crystal & case & functional & remark & E_final (ref. neutral passivated site + h⁺ at the Si VBM) [eV] \\
\hline
near-interface N-Si2 dangling bond in the Si₂N₂O/Si(001) system & 0.9 Å into the amorphous Si2N2O from interface 1, total charge +1, reaction: N-H → bare N + H in a nearby bond & HSE06 & one path at one site in one model; the atom ends bonded to another, not bare; an end point may not be fully relaxed; not checked against measurements & 1.97 \\